## F_O in amorphous In-Ga oxide (In:Ga = 2:1), O site with original O–In bond lengths of 2.16, 2.17, 2.25 and 2.30 Å, EF at the CBM, referenced to ½F₂ and ½O₂
HSE results
remark: a learned potential made the glass; not checked against measurements; one site in one model; may include the glass's own relaxation; includes a lasting rearrangement of the glass
formation energy of the defect in the -1 charge state: 1.47 eV

## iPrOH adsorbed on bare Rh(111), 1.01 intact molecules per nm²
r²SCAN+rVV10 results
remark: this method missed its lab check
ΔE_ads (negative means binding): -1.02 eV

## AuCd-type MoPt, r²SCAN geometry, b < a < c setting
r²SCAN+SOC + Boltzmann transport with a constant relaxation time results
remark: the same calculation in r2SCAN missed its lab check on Hall coefficients for a constant mean free path; so anisotropic that a polycrystal's value can lie far from the mean
low-field Hall coefficient R0 for H ∥ a at T = 295 K: 3.06 ×10⁻¹⁰ m³/C
initial slope dρ_H/dB of the ordinary Hall resistivity for B ∥ b at 295 K (negative if electron-like): 5.10 ×10⁻¹⁰ m³/C
ordinary part of the weak-field Hall coefficient at 295 K for H//c (RH < 0 if electron-like): 1.18 ×10⁻¹⁰ m³/C
directionally averaged low-field Hall coefficient R0 at T = 295 K: 3.11 ×10⁻¹⁰ m³/C

## α-quartz silica, boron in an interstitial position (Bᵢ), in the q = -1 charge state
r²SCAN results
q_Bader(O) for one atom 0.7 Å from the defect center: -1.54 e
q_Bader(Si) for one atom 2.3 Å from the defect center: 2.89 e
Bader charge of one Si atom 2.4 Å from the defect center (lower value of the 2 types at that distance): 2.89 e
net Bader charge of one silicon atom located 2.4 Å from the center of the defect, for the higher-valued of 2 kinds of site there: 3.26 e
average Bader charge of 2 O atoms 2.8 Å from the defect center: -1.61 e
average Bader charge of 2 O atoms 3.0 Å from the defect center: -1.62 e

## gas-phase reaction Sr(C5Me5)2 + H2O → Sr(C5Me5)(OH) + C5Me5H
ωB97M-V//PBE0-D3(BJ) results
remark: not checked against measurements; the saddle lies below the separated products; the reactants first form a complex; the barrier from the reactants' complex may be much higher
single-step enthalpy of the transition state relative to separated reactants at 298 K: -6.4 kJ mol⁻¹
activation Gibbs energy ΔG‡ at 298 K and 1 bar for a single step, with separated reactants as the zero of energy: 39 kJ mol⁻¹
activation Gibbs energy ΔG‡ at 500 K and 1 bar for a single step, with separated reactants as the zero of energy: 70 kJ mol⁻¹
activation Gibbs energy ΔG‡ at 700 K and 1 bar for a single step, with separated reactants as the zero of energy: 101 kJ mol⁻¹

## pristine molybdenum (110) substrate, C atom (in C2H5Zn; bonded to 2 H, C and Zn) of the adsorbed product of the step ZnEt2 → ZnEt* + Et*, coverage 0.89 × 10¹⁴ cm⁻²
r²SCAN on r²SCAN+rVV10 geometries results
remark: the product may have lower forms
C Bader charge (ground state): -0.30 e

## missing oxygen atom in amorphous In-Ga-Zn oxide with In, Ga and Zn in the atomic ratio 2:3:1, N = 174 atoms, sample 1
HSE06 + transition-state theory with r²SCAN prefactors results
remark: a learned potential made the glass; not checked against measurements
diffusion activation energy of the defect (charge state +2, 100–400 °C): 1.69 eV
log₁₀(D₀ / cm² s⁻¹) for charge state +2, 100–400 °C: -0.9

## m-ZrO₂ (011) slab in vacuum (P21/c, 8 cation layers), NH₃ uptake: 1 per 38 Å² per face
r²SCAN on r²SCAN+rVV10 geometries results
remark: not checked against measurements; sensitive to the arrangement of H
absolute electrostatic potential energy difference between the vacuum regions on either side of the slab: 0.01 eV